First-principles data

According to PBE0@PBE, Au2O3 [Fdd2] has a calculated band gap of 3.10 eV.

At the r2SCAN+SOC level, BiSbO4 [Cmmm] (+1.6% biaxial strain in the (001) plane, other dimensions held) shows a calculated band gap of 1.14 eV.

At the Stillinger-Weber (force field) level, Cd<sub>2</sub>ZnS<sub>2</sub>Se [P3m1, no. 156] shows a volume of 23.8 Å³/atom.

According to LAK, ordered Ga<sub>0.5</sub>Al<sub>0.5</sub>N [R3m, no. 160] has a volume of 11.1 Å³/atom.

At the PBE level, ordered Hf<sub>0.5</sub>Zr<sub>0.5</sub>O<sub>2</sub> [P-4m2, no. 115] (-1.6% isotropic strain within the (001) plane) shows a volume of 11.1 Å³/atom.

According to LDA, ThO2 [P42/mnm] has an energy of formation of -4.06 eV/atom. When ThO2 (Fm-3m) is measured, the formation enthalpy is -1230.5 kJ/mol (single crystal, 298 K).

According to PBE, ScNbB<sub>4</sub> [Pmmm, no. 47] has a density of 5.300 g/cm³, a mean distance to the nearest neighbour of 2.015 Å, a lattice constant a of 3.101 Å, a lattice constant b of 3.397 Å, a lattice constant c of 5.386 Å and a mean distance from the Nb site to its 12 nearest neighbours of 2.467 Å.

At the SevenNet-l3i5 (machine-learned potential) level, CoNi<sub>3</sub>Si<sub>4</sub> [Pm, no. 6] shows a volume of 12.1 Å³/atom.